- V2Se5 (C2/c): LDA (remark: doubtful: it includes the strain energy of another functional's geometry) E_form -0.46 eV atom⁻¹
- Ta2Al (Fmmm): N12 electronic DOS in a window of about ±0.2 eV centered on the Fermi energy 0.678 states/eV per atom, average electron speed at the Fermi level 4.497 10⁵ m/s, directionally averaged bare plasma frequency 5.549 eV, (ρλ)_avg over directions 9.536 10⁻¹⁶ Ω m²
- LiScNiSn (F-43m): PBEsol (remark: doubtful) me* 1.09 m0
- CdIn2SnN4 (I-42m), with the lattice vectors of CdIn2GeN4: r2SCAN wavenumber of the lowest-lying optical phonon at the Brillouin zone centre (negative if imaginary) 107.1 cm^-1